HSE06+D3(BJ) predicts that interstitial H near the interface of amorphous HfO2 on monolayer WSe2 (5.6 Å into the amorphous HfO2 from interface 2, bonded to 1 O at charge +1, bonded to 3 Hf at charge -1) (remark: one site in one model; this method missed its lab check; includes rebonding) has a mass-weighted atomic displacement on charge capture or emission, ΔQ (+1/-1) of 20.9 amu^½ Å.
DFT-r2SCAN predicts that an O atom (bonded to 2 Ga and 1 Zn; 2.93 Å from the defect) at interstitial H (charge -1; as H on metal; nearest metals Ga at 1.5 Å, Ga at 3.3 Å, Zn at 3.3 Å, Ga at 3.3 Å and Ga at 3.4 Å) in amorphous Ga-Zn oxide (Ga:Zn = 2:1) (remark: not checked against measurements; a learned potential made the glass; usually not the lowest form at this charge; includes a lasting rearrangement of the glass; without the cell's charged background, about 0.2 eV higher per unit of positive charge; with the core hole its sign may differ) has an initial-state contribution to the O 1s binding energy shift from the average over O atoms in the defect-free film of -0.15 eV and an initial-state O 1s core-level shift (CLS) from the same atom's binding energy in the pristine structure of 0.30 eV.
TASK on r²SCAN geometries gives α-Ga2O3 (R-3c) doped with Ge on 3.12% of the Ga sites (1.3×10²¹ cm⁻³) (periodic charge-neutral doping, pristine r2SCAN lattice constants, SOC not included) (remark: the same calculation in HSE06 missed its lab check) an E_F − E_V of 5.637 eV, an optical effective mass of electrons m*_opt of 0.449 m₀ and an unscreened free-carrier plasma energy of 1.99 eV.
DFT-HSE06 gives V on Si's site near the interface of SiO2 on the polar faces of 4H-SiC (1.3 Å into the 4H-SiC from interface 2, the C face, (000-1), of 4H-SiC against SiO2, at a site bonded to 4 C) (remark: one site in one model) an integrated spin density in charge state +1 of 0.00 μ_B, a minimum bond length at the V atom (V–C bond), charge state +1 of 1.903 Å and a partial charge of the vanadium atom from intrinsic atomic orbitals, charge state +1 of 1.22 e.
r²SCAN ΔSCF gives an O atom (neighbours Ga at 1.87 Å (which has 4 O), Ga at 1.91 Å (5 O), Zn at 2.02 Å (4 O)) in amorphous In-Ga-Zn oxide (In:Ga:Zn = 1:1:4) (defect-free, quenched sample 6) (remark: not checked against measurements; a learned potential made the glass) an O 1s core-level binding energy shift relative to the O average in the defect-free film of 0.39 eV.
rev-vdW-DF2 on r²SCAN+rVV10 geometries predicts that lone yttrium atom on a free-standing one-layer h-BN membrane with a 21.8° pentagon/heptagon tilt grain boundary of the N-N bonded type (remark: the same calculation in r2SCAN+rVV10 missed its lab check; the highest hop lies on one face, not in the crossing) has a relative energy of the permeation transition state (reference: isolated atom) of -0.31 eV and a transition-state energy of through-layer migration, adatom on the pristine layer as reference of 0.26 eV.
r²SCAN+rVV10//rev-vdW-DF2 gives the surface reaction CH3CH2CH2_ads → CH3CH2CH_ads + H_ads on single-crystal Ir(100) (remark: not checked against measurements) a ΔE_r (each adsorbed species calculated separately) of -0.61 eV.
DFT-PBEsol gives a F interstitial defect in zincblende CdTe (F-43m) (lowest-energy state along the hop path) (remark: not checked against measurements) a triply degenerate eigenvalue of the elastic dipole tensor (q = -1, E_F = E_v, > 0 for dilatation of the crystal) of -0.8 eV.
HSE06 on r²SCAN geometries predicts that an In atom (bonded to 6 O at 2.12 to 2.30 Å) in a-InGaZnO4 obtained at a quenching rate of 3 K ps⁻¹ (non-defective cell, melt-quench realization 6) (remark: such values missed their lab check, which had only other elements; a learned potential made the glass) has a ¹¹⁵In NMR quadrupolar coupling parameter C_Q of -125 MHz.
HSE06 on r²SCAN geometries predicts that a Ga atom (bonded to 6 O; 2.46 Å from the defect) at interstitial H (charge +1; as a hydroxyl; nearest metals Ga at 2.5 Å, In at 2.5 Å, Ga at 2.7 Å, In at 2.7 Å and Ga at 3.0 Å) in amorphous In-Ga mixed oxide with a molar In-to-Ga ratio of 3:1 (remark: such values missed their lab check; a learned potential made the glass; includes a lasting rearrangement of the glass) has a ⁷¹Ga C_Q of 18.1 MHz.
r²SCAN+rVV10 with HSE06 band edges gives Si substituting for Se in ordered GeSe0.75S0.25 (P-1) (chemically ordered alloy, 2i site, 3 Ge neighbors, mean bond length 2.57 Å) (remark: a further charge may be stable) a minimum stable charge state of -2 e.
DFT-r2SCAN gives InAs (F-43m) (uniaxial tension along [111] superimposed on a constant hydrostatic pressure of 8 GPa, other stress components relaxed, stress and strain relative to the hydrostatic state) a transverse strain perpendicular to the loading direction and to [1-10] at 1% tensile strain of -0.3 %, a transverse strain perpendicular to the loading direction and to [1-10] at 2.5% tensile strain of -0.8 %, a transverse strain perpendicular to the loading direction and to [1-10] at 5% tensile strain of -1.5 %, a transverse strain perpendicular to the loading direction and to [1-10] at 7.5% tensile strain of -2.2 %, a transverse strain perpendicular to the loading direction and to [1-10] at 10% tensile strain of -2.8 % and a transverse strain perpendicular to the loading direction and to [1-10] at 12.5% tensile strain of -3.3 %.